Computed values

At the r²SCAN ΔSCF level, a complex of H in an interstitial position and O on the S site ($\mathrm{H_{i}}$–$\mathrm{O_{S}}$) in molybdenite (molybdenum disulphide) (P6$_3$/mmc) (2H polytype, at the measured lattice, charge +1, atom: S with 3 Mo at 2.39 to 2.41 Å, 4.2 Å from the defect) (remark: such values missed their lab check, which had only other elements) shows a ΔBE(S 2p) vs. defect-free bulk of 0.43 eV, a S 2p BE shift due to initial-state effects, relative to the perfect lattice of 0.43 eV and a final-state contribution to the S 2p core-level shift relative to the perfect crystal of 0.00 eV.